Computed values

CaPa2MoO8 (space group Cmmm) by r²SCAN => minimum Mo–O interatomic distance 2.02 angstrom, minimum Pa–O interatomic distance 2.15 angstrom, minimum Ca–O interatomic distance 2.25 angstrom
In5Se5Br (space group No. 31) by r²SCAN+rVV10 => electron density-of-states effective mass 1.3 mₑ, effective density of states in the conduction band at room temperature 3.6e+19 per cm³, energy separation to the next conduction band 0.00 eV, valence-band hole effective mass 0.79 mₑ, hole DOS effective mass 1.2 mₑ, VB effective density of states at room temperature 3.3e+19 per cm³
LaYPd5Ga2 intermetallic (space group No. 123) by r²SCAN => electric field gradient Vzz at Ga 0.43 ×10²¹ V/m², ηQ(Ga) 0.00, Ga NQCC (absolute value) 1.79 MHz, highest nuclear quadrupole resonance frequency of gallium 0.893 MHz
La2Ni2GeSi (space group No. 99) by r²SCAN => CIE 1976 lightness 74, colour parameter a* 1, b* value 5, C* value in CIELAB color space 5
thallium technetium fluoride TlTcF6 (space group No. 166) by r²SCAN => modulus of rigidity (G) 5.7 GPa, E 15.6 GPa, Poisson ratio 0.37, density ρ 5.40 g/cm3, B 20.2 GPa, Ranganathan–Ostoja-Starzewski anisotropy index 4.0
strontium palladium silver arsenide SrPdAgAs2 (space group No. 129) by r²SCAN => ħω_p 3.63 eV, Fermi velocity vF (rms) 6.22 ×10⁵ m/s, λ × ρ0 24.2 ×10⁻¹⁶ Ω m², lowest plasma frequency ωp 2.42 eV, maximum plasma frequency 4.10 eV, best-axis ρλ 19.2 ×10⁻¹⁶ Ω m²
radium iron oxide Ra3Fe2O6 (space group No. 139) by r²SCAN+U => E(VB) − E(VB−1) in the spin channel of the valence-band maximum 0.00 eV
scandium hafnium silicide Sc2HfSi2 (space group No. 127) by r²SCAN => ħω_p 3.06 eV, Fermi velocity vF (rms) 2.78 ×10⁵ m/s, λ × ρ0 16.0 ×10⁻¹⁶ Ω m², lowest plasma frequency ωp 2.97 eV, maximum plasma frequency 3.10 eV, best-axis ρλ 16.0 ×10⁻¹⁶ Ω m²
SrMgIr intermetallic (space group No. 62) by r²SCAN => real permittivity ε′ at 633 nm 0.34, absorptive part ε2 of the complex permittivity for 633 nm light 17
Ti2MoC2 (space group C2/m) by r²SCAN => ħω_p 3.39 eV, Fermi velocity vF (rms) 3.16 ×10⁵ m/s, λ × ρ0 15.0 ×10⁻¹⁶ Ω m², lowest plasma frequency ωp 2.97 eV, maximum plasma frequency 3.61 eV, best-axis ρλ 12.2 ×10⁻¹⁶ Ω m²
rubidium lithium iron hydride Rb2LiFeH6 (space group No. 164) by r²SCAN => E_f -0.27 eV/atom
BaTl2 intermetallic (space group No. 194) by r²SCAN => unscreened Drude plasma frequency ħω_p 1.84 eV, smallest eigenvalue of the unscreened plasma frequency tensor 1.40 eV, lowest bulk plasmon energy 8.60 eV, plasmonic FOM (−Re ε/Im ε) at 633 nm 0.50, solar absorptance at zero transmittance 39 %, luminous transmittance T_lum for a 10 nm thin film 26 %
BaYPt intermetallic (space group No. 129) by r²SCAN => N_5d(EF) of Ba in states/(eV·Ba atom) 1.33, N_4d(EF) of Y in states/(eV·Y atom) 1.42, N_5d(EF) of Pt in states/(eV·Pt atom) 0.17
TaRu3 intermetallic (space group No. 221) by r²SCAN => elastic tensor component C11 418 GPa, elastic tensor component C12 241 GPa, elastic tensor component C44 185 GPa
Sc4PdGa3 intermetallic (space group No. 123) by r²SCAN => N_3d(EF) of Sc in states/(eV·Sc atom) 0.48, N_4d(EF) of Pd in states/(eV·Pd atom) 0.17, N_4s(EF) of Ga in states/(eV·Ga atom) 0.041, N_4p(EF) of Ga in states/(eV·Ga atom) 0.17
Tl5CmS4 (space group No. 12) by r²SCAN+rVV10 => volume per atom 28.6 Å³/atom